With RPBE//rev-vdW-DF2, we obtain for the reaction Ir(EtCp)(chd)* → Ir(EtCp)* + chd* on Ir(211) precovered with 1.6 (EtCp) per nm² (1.82 nm² cell, chd: 1,3-cyclohexadiene) (remark: an adsorbate's ring lies on the surface, and has nearly left its metal; the reactant is unbound in this method, so this means little) an E_a from the adsorbed reactant of 0.35 eV.